Simulation summary

With ωB97M-V/SMD//B3LYP-D4, we obtain for the first intermediate in the aqueous cleavage of the Si-P bond of SiH2(OH)-PH2 (a cluster model of phosphorus-doped silicon) by F⁻ with NH4⁺ (3 further explicit waters, etchant at 1 mol/L, its parts already together, associative path; at this point: adduct) a Si(central)–P(leaving) Wiberg index of 0.89, an IAO charge on the central Si atom of 1.06 e, a q_IAO(leaving P) of -0.22 e and a Wiberg bond order (WBO) of the new silicon–fluorine bond of 0.37.